{"compound": "CH₃NH₂ adsorbed on the (110) facet of tetragonal-phase MoSi₂ terminated by molybdenum and silicon", "method": "optB88-vdW//rev-vdW-DF2", "remark": "the same calculation in rev-vdW-DF2 missed its lab check", "adsorption energy, with more negative values meaning stronger binding [eV]": -1.38, "formation energy w.r.t. CH₄(g) + NH₃(g) + H₂(g) [eV]": -0.35}
{"compound": "Mo((CH3)3CN)2(N(CH3)2)2 adsorbed on Mo(110) precovered with 9.1 H per nm²", "system": "1.75 nm² cell", "method": "RPBE//rev-vdW-DF2", "remark": "the same calculation in rev-vdW-DF2 missed its lab check on clean surfaces", "adsorption energy, with more negative values meaning stronger binding [eV]": 0.19, "change in adsorption energy relative to the clean surface (positive = weaker binding) [eV]": 0.62}
{"compound": "pyridine adsorbed on TiN(111), with a full layer of O in the places of the next N", "system": "1.08 intact molecules per nm²", "method": "vdW-DF2", "remark": "not checked against measurements; an idealized termination; a bond of the surface opens", "E_ad (negative values indicate attraction to the surface) [eV]": -1.38}
{"compound": "AlMe3 adsorbed on a free monolayer of h-BN", "system": "coverage 0.74 per nm², intact", "method": "HSE06-D3//r²SCAN+rVV10", "remark": "not checked against measurements; counts from the monomer, though the vapour can be largely dimers", "E_ad (negative values indicate attraction to the surface) [eV]": -0.59}
{"compound": "Mo(CO)6 adsorbed on β-Si3N4(0001) with 6.0 F and 6.0 NH per nm²", "system": "coverage 0.67 per nm², intact", "method": "RPA@PBEsol//r²SCAN+rVV10", "remark": "not checked against measurements", "E_ad (negative values indicate attraction to the surface) [eV]": -0.42}
{"compound": "CH₂NH on the mixed aluminum/nickel-terminated NiAl (110) surface", "method": "r²SCAN+rVV10//rev-vdW-DF2", "remark": "the same calculation in rev-vdW-DF2 missed its lab check", "adsorption energy, with more negative values meaning stronger binding [eV]": -1.38, "formation energy w.r.t. CH₄(g) + NH₃(g) + H₂(g) [eV]": 1.30}
{"compound": "BI3 adsorbed on bare Cu(111)", "system": "coverage 1.14 per nm², intact", "method": "rev-vdW-DF2", "remark": "the same calculation in r2SCAN+rVV10 missed its lab check; at best metastable, as a reacted form is lower in r2SCAN+rVV10", "E_ad (negative values indicate attraction to the surface) [eV]": -1.91}
{"compound": "ZnEt2 adsorbed on α-cristobalite SiO2(101) with 2.4 OSiMe3 and 2.4 OH per nm²", "system": "0.61 intact molecules per nm²", "method": "RPA+rSE@PBEsol//r²SCAN+rVV10", "remark": "not checked against measurements; distant slab atoms move, so it may depend on the cell's size; one of several forms of this termination", "E_ad (negative values indicate attraction to the surface) [eV]": -0.85}
{"compound": "ClF₃ on bare tetragonal rutile TiO₂(110)", "system": "0.87 intact molecules per nm²", "method": "ωB97M-V//r²SCAN+rVV10", "remark": "not checked against measurements; depends on the slab's thickness; at best metastable, as a reacted form is lower in r2SCAN+rVV10", "E_ad (negative values indicate attraction to the surface) [eV]": -0.74}
{"compound": "BCl3 adsorbed on bare β-Mo2N(001)", "system": "coverage 0.69 per nm², intact", "method": "r²SCAN+rVV10", "remark": "this method missed its lab check; the surface is metastable, as it has a lower form; at best metastable, as a reacted form is lower in r2SCAN+rVV10", "E_ad (negative values indicate attraction to the surface) [eV]": -2.59}
{"compound": "H₂S on the fluorinated (111) surface of bixbyite Y₂O₃ carrying 3.1 bridging F atoms per nm²", "system": "0.52 intact molecules per nm²", "method": "RPA@PBEsol//r²SCAN+rVV10", "remark": "not checked against measurements; at best metastable, as a reacted form is lower in r2SCAN+rVV10", "E_ad (negative values indicate attraction to the surface) [eV]": -0.56}
{"compound": "ZrCl4 adsorbed on hydroxylated monoclinic HfO2(-111), with 2.3 terminal OH and 2.3 bridging OH per nm²", "system": "coverage 0.76 per nm², intact", "method": "RPA+rSE@PBEsol//r²SCAN+rVV10", "remark": "not checked against measurements; at best metastable, as a reacted form is lower in r2SCAN+rVV10; a bond of the surface opens", "E_ad (negative values indicate attraction to the surface) [eV]": -3.14}
{"compound": "H₂ on the mixed aluminum/scandium-terminated Al₃Sc (111) surface", "method": "RPBE//rev-vdW-DF2", "remark": "the same calculation in rev-vdW-DF2 missed its lab check", "adsorption energy, with more negative values meaning stronger binding [eV]": -0.09}
{"compound": "RuF5 adsorbed on Al-terminated RuAl(100)", "method": "optB88-vdW//rev-vdW-DF2", "remark": "the same calculation in rev-vdW-DF2 missed its lab check", "adsorption energy, with more negative values meaning stronger binding [eV]": -9.20, "formation energy E_f with respect to solid ruthenium and gaseous HF and H₂ [eV]": -5.19}
{"compound": "CO adsorbed on H-terminated Si(110), with one H on each top Si atom", "system": "0.80 intact molecules per nm²", "method": "rev-vdW-DF2//r²SCAN+rVV10", "remark": "not checked against measurements", "E_ad (negative values indicate attraction to the surface) [eV]": -0.09}
{"compound": "Ru(cymene)(tmm) adsorbed on Ru(0001) precovered with 10.1 H per nm²", "system": "1.59 nm² cell, cymene: p-cymene, tmm: trimethylenemethane", "method": "RPBE//rev-vdW-DF2", "remark": "the same calculation in rev-vdW-DF2 missed its lab check on clean surfaces; the search may have missed a lower arrangement of the layer", "adsorption energy, with more negative values meaning stronger binding [eV]": 1.52, "change in adsorption energy relative to the clean surface (positive = weaker binding) [eV]": 0.48}
{"compound": "HfCp2Cl2 adsorbed on bare Cu2O(111)", "system": "0.81 intact molecules per nm²", "method": "ωB97M-V//r²SCAN+rVV10", "remark": "not checked against measurements; partly dissociated, with a bond stretched by over 18%", "E_ad (negative values indicate attraction to the surface) [eV]": -3.25}
{"compound": "CH4 adsorbed on bare amorphous InGaZnO4", "system": "coverage 0.86 per nm², intact", "method": "RPBE-D3//r²SCAN+rVV10", "remark": "not checked against measurements; one small patch, and a learned potential made the glass", "E_ad (negative values indicate attraction to the surface) [eV]": -0.34}
{"compound": "NH₂ on pristine cubic (bixbyite) In₂O₃(111)", "system": "0.56 intact molecules per nm²", "method": "RPBE-D3//r²SCAN+rVV10", "remark": "not checked against measurements; a self-trapped state could be lower; the gap nearly closes, so it's sensitive to the cell and method; a bond of the surface opens", "E_ad (negative values indicate attraction to the surface) [eV]": -1.38}
{"compound": "fluorine atom bound to the bare niobium(110) surface", "system": "areal density of adsorbates: 0.81 nm⁻²", "method": "rev-vdW-DF2", "remark": "the same calculation in r2SCAN+rVV10 missed its lab check", "E_ad (negative values indicate attraction to the surface) [eV]": -5.85, "adsorption energy referenced to half a gas-phase F₂ molecule [eV]": -4.67}
{"compound": "CH₂CO on Co(0001)", "method": "rev-vdW-DF2", "remark": "this method missed its lab check", "adsorption energy, with more negative values meaning stronger binding [eV]": -1.44, "formation energy w.r.t. CH₄(g) + H₂O(g) + H₂(g) [eV]": 2.42}
{"compound": "SiMe3(NMe2) adsorbed on bare hexagonal La2O3(0001)", "system": "0.83 intact molecules per nm²", "method": "rev-vdW-DF2//r²SCAN+rVV10", "remark": "not checked against measurements", "E_ad (negative values indicate attraction to the surface) [eV]": -0.78}
{"compound": "cyclo[C(CH2CH3)(SiI3)CHCHCHCH] adsorbed on Si-terminated IrSi(011) (axes b < a < c)", "method": "rev-vdW-DF2", "remark": "this method missed its lab check", "adsorption energy, with more negative values meaning stronger binding [eV]": -1.90, "E_form using CH₄, SiH₄, HI and H₂ gases as references [eV]": 3.10}
{"compound": "BCl₃(ads) on freestanding ML-WS₂", "system": "0.72 intact molecules per nm²", "method": "ωB97M-V//r²SCAN+rVV10", "remark": "not checked against measurements", "E_ad (negative values indicate attraction to the surface) [eV]": -0.44}
{"compound": "Mo(C₆H₆)₂ adsorbed on W(110)-(2×1)-O with 0.5 ML O in threefold hollows", "system": "0.88 intact molecules per nm²", "method": "rev-vdW-DF2", "remark": "not checked against measurements", "E_ad (negative values indicate attraction to the surface) [eV]": -1.13}
{"compound": "Co(CO)₄ on Co/Si-terminated CoSi(100) with 20.5 preadsorbed Co atoms/nm²", "system": "slab cell with a surface area of 1.17 nm²", "method": "rev-vdW-DF2", "remark": "this method missed its lab check on clean surfaces; an adsorbed state may be short-lived; it may split as it lands", "adsorption energy, with more negative values meaning stronger binding [eV]": -4.56}
{"compound": "F_ad on Ir(211)", "method": "optB88-vdW//rev-vdW-DF2", "remark": "the same calculation in rev-vdW-DF2 missed its lab check", "adsorption energy, with more negative values meaning stronger binding [eV]": -4.22, "E_form using HF gas and H₂ gas as references [eV]": -0.42}
{"compound": "GeH4 adsorbed on Ge(100)-(2×1), with one Cl on each dimer atom", "system": "coverage 0.78 per nm², intact", "method": "r²SCAN+rVV10", "remark": "not checked against measurements", "E_ad (negative values indicate attraction to the surface) [eV]": -0.14}
{"compound": "WF₆ adsorbed on the clean α-Al₂O₃(0001) surface", "system": "0.73 intact molecules per nm²", "method": "r²SCAN+rVV10", "remark": "not checked against measurements; partly dissociated, with a bond stretched by over 18%; at best metastable, as a reacted form is lower in r2SCAN+rVV10; a bond of the surface opens", "E_ad (negative values indicate attraction to the surface) [eV]": -2.20}
{"compound": "SiMe3Cl adsorbed on bare cubic TaN(100), distorted", "system": "coverage 0.65 per nm², intact", "method": "vdW-DF2", "remark": "the same calculation in r2SCAN+rVV10 missed its lab check; the thin slab distorts; the surface is metastable, as it has a lower form; at best metastable, as a reacted form is lower in r2SCAN+rVV10", "E_ad (negative values indicate attraction to the surface) [eV]": -0.55}
{"compound": "TiCl4 adsorbed on fluorinated monoclinic ZrO2(001), with 7.5 bridging F per nm²", "system": "coverage 0.93 per nm², intact", "method": "HSE06-D3//r²SCAN+rVV10", "remark": "not checked against measurements", "E_ad (negative values indicate attraction to the surface) [eV]": -2.16}
{"compound": "SiCl₄ adsorbed on the Si-terminated CoSi₂(111) surface", "method": "r²SCAN+rVV10//rev-vdW-DF2", "remark": "the same calculation in rev-vdW-DF2 missed its lab check", "adsorption energy, with more negative values meaning stronger binding [eV]": -0.42, "formation energy w.r.t. HCl(g) + SiH₄(g) + H₂(g) [eV]": -3.74}